Calculated properties

At the r2SCAN meta-GGA level, AlAs3O9 in Cc, monoclinic shows a C11 of 114 GPa, a C12 of 51.0 GPa, a C13 of 23.3 GPa, a C22 of 135 GPa, a C23 of 40.6 GPa and a C33 of 91.9 GPa.
According to r2SCAN meta-GGA, Nb2Ni3Rh3 in Pmmm, orthorhombic has a C11 of 368 GPa, a C12 of 182 GPa, a C13 of 200 GPa, a C22 of 360 GPa, a C23 of 189 GPa and a C33 of 367 GPa.
At the r2SCAN meta-GGA level, Lu4Hf3O12 in P-1, triclinic shows a C44 of 94.9 GPa, a C55 of 95.1 GPa, a C66 of 105 GPa, a C14 of -11.1 GPa, a C15 of 4.3 GPa and a C16 of 0.6 GPa.
At the r2SCAN meta-GGA level, K3Ta3O6(BO3)2 in P-62m, hexagonal shows a C11 of 325 GPa, a C12 of 120 GPa, a C13 of 65.3 GPa, a C33 of 341 GPa and a C44 of 26.7 GPa.
According to r2SCAN meta-GGA, YPd4Ga8 in I4/mmm, tetragonal has a C11 of 192 GPa, a C12 of 99.9 GPa, a C13 of 77.3 GPa, a C33 of 186 GPa, a C44 of 45.4 GPa and a C66 of 49.7 GPa.
According to r2SCAN meta-GGA, Ba2CoRhGa6 in R-3m, rhombohedral has a C11 of 114 GPa, a C12 of 49.2 GPa, a C13 of 57.0 GPa, a C33 of 104 GPa, a C44 of 58.4 GPa and a C14 of -17.0 GPa.
At the r2SCAN meta-GGA level, Co2Ni2Rh in C2/m, monoclinic shows a C11 of 351 GPa, a C12 of 191 GPa, a C13 of 137 GPa, a C22 of 304 GPa, a C23 of 181 GPa and a C33 of 363 GPa.
According to r²SCAN+rVV10, AgIBr in P-1, triclinic has a C11 of 30.7 GPa, a C12 of 18.8 GPa, a C13 of 15.5 GPa, a C22 of 43.7 GPa, a C23 of 31.0 GPa and a C33 of 38.4 GPa.
At the r2SCAN meta-GGA level, Ba2Ga2Ge2P in C2/m, monoclinic shows a C46 of -6.9 GPa.
According to r2SCAN meta-GGA, Ca2LaZn3 in P4/mmm has a C11 of 56.3 GPa, a C12 of 30.5 GPa, a C13 of 29.5 GPa, a C33 of 58.3 GPa, a C44 of 29.1 GPa and a C66 of 33.2 GPa.
At the r2SCAN meta-GGA level, Ni5SnAs in P4/mmm shows a C11 of 246 GPa, a C12 of 135 GPa, a C13 of 153 GPa, a C33 of 237 GPa, a C44 of 72.2 GPa and a C66 of 42.6 GPa.
At the r2SCAN meta-GGA level, B8 BeSe shows a C11 of 151 GPa, a C12 of 86.3 GPa, a C13 of 40.5 GPa, a C33 of 196 GPa and a C44 of 5.8 GPa.
At the r2SCAN meta-GGA level, Mg5NiZn4 in P4/mmm shows a C11 of 79.9 GPa, a C12 of 55.5 GPa, a C13 of 59.2 GPa, a C33 of 71.3 GPa, a C44 of 59.0 GPa and a C66 of 61.5 GPa.
At the r²SCAN+rVV10 level, Bi2OSe2 in Cmc21 shows a C44 of 21.9 GPa, a C55 of 25.4 GPa and a C66 of 31.4 GPa.
According to r²SCAN+U, NaYCoWO6 in P2_1, monoclinic has a C46 of -0.4 GPa.
According to r2SCAN meta-GGA, Sr2MgSnS5 in Cmc2_1, orthorhombic has a C44 of 22.1 GPa, a C55 of 30.0 GPa and a C66 of 25.6 GPa.
At the r2SCAN meta-GGA level, Ca4Au5In in P4/mmm, tetragonal shows a C11 of 81.5 GPa, a C12 of 43.7 GPa, a C13 of 46.8 GPa, a C33 of 85.1 GPa, a C44 of 12.0 GPa and a C66 of 23.6 GPa.
At the r2SCAN meta-GGA level, BaTeO3 in P2_1/m, monoclinic shows a C11 of 82.7 GPa, a C12 of 41.2 GPa, a C13 of 29.7 GPa, a C22 of 87.7 GPa, a C23 of 24.6 GPa and a C33 of 79.5 GPa.
At the r²SCAN+rVV10 level, Ba2NCl in R-3m, rhombohedral shows a C11 of 71.3 GPa, a C12 of 31.7 GPa, a C13 of 33.9 GPa, a C33 of 85.3 GPa, a C44 of 26.5 GPa and a C14 of 9.6 GPa.
At the r2SCAN meta-GGA level, BaPF in Cmcm, orthorhombic shows a C44 of 22.6 GPa, a C55 of 26.5 GPa and a C66 of 37.0 GPa.
At the r²SCAN+rVV10 level, C5H2N4 in Pca2_1, orthorhombic shows a C11 of 34.7 GPa, a C12 of 18.9 GPa, a C13 of 9.9 GPa, a C22 of 41.2 GPa, a C23 of 16.6 GPa and a C33 of 20.8 GPa.
At the r2SCAN meta-GGA level, Au5GaSn in P4/mmm, tetragonal (remark: elastically unstable) shows a C11 of 121 GPa, a C12 of 92.6 GPa, a C13 of 107 GPa, a C33 of 102 GPa, a C44 of 1.4 GPa and a C66 of -2.4 GPa.
According to r2SCAN meta-GGA, IrO2 in P42/mnm has a C11 of 339 GPa, a C12 of 280 GPa, a C13 of 211 GPa, a C33 of 669 GPa, a C44 of 117 GPa and a C66 of 231 GPa.
According to r2SCAN meta-GGA, BaY4Si5O17 in P2_1/m, monoclinic has a C46 of 18.2 GPa.
According to r2SCAN meta-GGA, YRuZn4 in F-43m, cubic has a C11 of 204 GPa, a C12 of 80.4 GPa and a C44 of 65.4 GPa.
According to r²SCAN+rVV10, Ba3(BO3)Br3 in P-1, triclinic has a C11 of 49.0 GPa, a C12 of 24.6 GPa, a C13 of 31.5 GPa, a C22 of 65.2 GPa, a C23 of 24.8 GPa and a C33 of 59.5 GPa.
According to r2SCAN meta-GGA, Zn2GeSiP4 in I-4, tetragonal has a C16 of 0.6 GPa.
According to r²SCAN+rVV10, C8H7CoN3OS2 in P-1, triclinic has a C44 of 4.5 GPa, a C55 of 5.0 GPa, a C66 of 8.0 GPa, a C14 of -1.0 GPa, a C15 of 4.4 GPa and a C16 of -6.5 GPa.
At the r2SCAN meta-GGA level, VPd3 in Pm-3m, cubic shows a C11 of 240 GPa, a C12 of 148 GPa and a C44 of 111 GPa.
At the r2SCAN meta-GGA level, CaGaAs in Pnma, orthorhombic shows a C44 of 32.3 GPa, a C55 of 29.9 GPa and a C66 of 34.4 GPa.
According to r²SCAN+U, Ca2CrTa2O8 in P-1, triclinic has a C44 of 27.4 GPa, a C55 of 51.8 GPa, a C66 of 69.1 GPa, a C14 of -2.5 GPa, a C15 of 37.4 GPa and a C16 of 17.8 GPa.
At the r²SCAN+rVV10 level, Al2TeSe4 in I4/m, tetragonal shows a C16 of -3.1 GPa.